[OFR2] Hf1 Mg1 Zn11 (P-1, #2), Ga_Zn defect (next to 10 Zn), 1 in 22 (remark: doubtful: it includes the strain energy of another functional's geometry): substitution energy = 0.33 eV
[HSE06] CrPO5 (Cc), W substituting for Cr, 1 in 4: substitution energy = -2.76 eV
[r2SCAN] AgAlTe2 (I-42d), As substituting for Ag, 1 in 8: substitution energy = 2.06 eV
[HSE06] Ni1 Rh7 (Fm-3m, #225), Cu_Ni defect, 1 in 4 (remark: doubtful): substitution energy = 0.44 eV
[r²SCAN+SOC] S5 Se1 Ta2 W1 (Cm, #8), N_S defect (site 3 of 3), 1 in 20 (remark: doubtful: it includes the strain energy of another functional's geometry): substitution energy = 1.34 eV
[LDA] ZrSn3Se8 (P2/m), In substituting for Sn (site 1 of 2), 1 in 9: substitution energy = 0.14 eV
[PBEsol] In4 N8 Sc1 Y3 (Cm, #8), Ti_In defect (site 3 of 4), 1 in 8: substitution energy = -2.97 eV
[LDA] GaAl2P2Sb (Imm2), Se substituting for Sb, 1 in 5 (remark: doubtful: it includes the strain energy of another functional's geometry): substitution energy = -0.54 eV